Computed values

tetragonal CoLaSb2 (No. 129) | r²SCAN | ΔE = E(FM) − E(lowest order, noncollinear included) 23 meV per magnetic atom
hexagonal MnNiGe (P63/mmc) | r²SCAN | ΔE = E(FM) − E(lowest order, noncollinear included) 17 meV per magnetic atom